DFT results

r²SCAN run on copper magnesium tantalum oxide (Cu3Mg2TaO6) (space group C2/m), (010) facet finished: surface energy = 0.90 J/m²